Calculated properties

Crystal & Space group & Case & Functional & Result \\
\hline
LuSi₂NbO₈ & I4̄m2 & +3% biaxial strain in the (001) plane & DFT (PBEsol) & lattice constant a 6.790 Å; lattice constant c 5.835 Å; density 5.580 g/cm³; mean distance to the nearest neighbour 1.734 Å; shortest distance from Lu to its first shell of neighbours 2.234 Å; longest distance from Lu to its first shell of neighbours 2.304 Å \\
magnesium hafnate & R3m & - & DFT (PBE) & hole mass (harmonic mean over directions) 1.732 m_e; elastic constant C11 212.5 GPa; elastic constant C12 107.8 GPa; elastic constant C13 64.18 GPa; elastic constant C33 179.5 GPa \\
zinc tin trioxide & R32 & -1% biaxial strain in the (0001) plane & rigid-ion Morse (force field) & energy relative to the unstrained cell 2.225 meV/atom; mean in-plane stress, positive in tension -3.257 GPa \\
FeMgPbH₆ & F4̄3m & at 8 GPa & MACE-MPA-0 (machine-learned potential) & volume 8.3 Å³ per atom \\